Al3As2Sb (P3m1, No. 156) by HSE06 hybrid DFT => calculated smallest direct gap 1.478 eV
SnSrP2O8 (P-3, No. 147) by HSE06 hybrid DFT => calculated smallest direct gap 6.208 eV, hole mass (harmonic mean over directions) 1.805 m_e, shear modulus (Hill average) 31.34 GPa, Young's modulus (Hill average) 77.79 GPa, elastic constant C11 104.2 GPa, elastic constant C12 12.19 GPa